Calculated properties

- rhombohedral LaAuSi₂ (R3̄m): AM05 electronic DOS in a window of about ±0.2 eV centered on the Fermi energy 0.203 states/eV per atom, mean magnitude of the group velocity on the Fermi surface 4.951 10⁵ m/s
- tetragonal MgPd₂Ga (P4/mmm): vdW-DF-cx electronic DOS in a window of about ±0.2 eV centered on the Fermi energy 0.410 states/eV per atom, mean magnitude of the group velocity on the Fermi surface 7.064 10⁵ m/s
- trigonal V₂Fe (P3̄m1), under 7.5 GPa pressure: DFT (r2SCAN) electronic DOS in a window of about ±0.2 eV centered on the Fermi energy 0.437 states/eV per atom
- tetragonal SrRhGa (P4/nmm), (001) biaxial strain, ε = +0.75%: r2SCAN+SOC electronic DOS in a window of about ±0.2 eV centered on the Fermi energy 0.224 states/eV per atom, total energy per atom referenced to zero strain 0.899 meV/atom, mean in-plane stress σ∥ (positive = tensile) 0.955 GPa
- SrMg2PtGe (I4mm): DFT (r2SCAN) electronic DOS in a window of about ±0.2 eV centered on the Fermi energy 0.392 states/eV per atom, direction-averaged Drude plasma frequency 4.465 eV, basal-plane Drude plasma energy ħω_p 3.280 eV, free-carrier plasma energy in the c direction 6.189 eV, directionally averaged resistivity–mean free path product 18.58 10⁻¹⁶ Ω m², ρλ figure of merit for basal-plane transport 29.25 10⁻¹⁶ Ω m²
- hexagonal TiCoGe (P6̄2m), uniaxial strain ∥ [112̄0]: -2.4%: DFT (r2SCAN) electronic DOS in a window of about ±0.2 eV centered on the Fermi energy 0.602 states/eV per atom, spin polarisation of the electronic states near the Fermi level 16.48 %, highest spin moment of any atom 0.666 μ_B, total energy per atom referenced to zero strain 5.028 meV/atom, uniaxial stress (tension positive) -4.992 GPa
- tetragonal RhAl₂In (I4̄m2): DFT (LDA) electronic DOS in a window of about ±0.2 eV centered on the Fermi energy 0.570 states/eV per atom, mean magnitude of the group velocity on the Fermi surface 4.053 10⁵ m/s
- orthorhombic HfV₅ (Cmmm): DFT (r2SCAN) electronic DOS in a window of about ±0.2 eV centered on the Fermi energy 1.591 states/eV per atom, direction-averaged Drude plasma frequency 5.111 eV, directionally averaged resistivity–mean free path product 6.122 10⁻¹⁶ Ω m²
- cubic NbC (Pm3̄m): r2SCAN+rVV10 electronic DOS in a window of about ±0.2 eV centered on the Fermi energy 1.006 states/eV per atom
- cubic VFe₃ (Pm3̄m): r2SCAN-L (remark: doubtful) electronic DOS in a window of about ±0.2 eV centered on the Fermi energy 1.032 states/eV per atom, mean magnitude of the group velocity on the Fermi surface 2.272 10⁵ m/s, spin polarisation of the electronic states near the Fermi level -81.47 %, highest spin moment of any atom 2.139 μ_B
- ZrCo3Si2 (P6/mmm): hybrid DFT (HSE06) electronic DOS in a window of about ±0.2 eV centered on the Fermi energy 0.306 states/eV per atom, Hill-averaged shear modulus GH 150.4 GPa, VRH-averaged elastic modulus E 368.6 GPa, elastic stiffness coefficient c11 415.6 GPa, elastic stiffness coefficient c12 88.13 GPa, elastic stiffness coefficient c13 133.6 GPa
- rhombohedral Ge₄C (R3m), (0001) biaxial strain, ε = +3%: hybrid DFT (HSE06) electronic DOS in a window of about ±0.2 eV centered on the Fermi energy 0.068 states/eV per atom, total energy per atom referenced to zero strain 19.89 meV/atom, mean in-plane stress σ∥ (positive = tensile) 5.461 GPa
- orthorhombic TiMo₅IrAg (Pmm2): HSE03 electronic DOS in a window of about ±0.2 eV centered on the Fermi energy 0.864 states/eV per atom
- tetragonal Ag₉Cu (P4/mmm): r2SCAN+SOC electronic DOS in a window of about ±0.2 eV centered on the Fermi energy 0.248 states/eV per atom
- tetragonal VNi₂Si₂ (I4/mmm): DFT (r2SCAN) electronic DOS in a window of about ±0.2 eV centered on the Fermi energy 0.311 states/eV per atom, spin polarisation of the electronic states near the Fermi level -55.56 %, highest spin moment of any atom 1.083 μ_B
- CdIrZn2 (I-4m2): DFT (LDA) electronic DOS in a window of about ±0.2 eV centered on the Fermi energy 0.345 states/eV per atom, mean magnitude of the group velocity on the Fermi surface 6.472 10⁵ m/s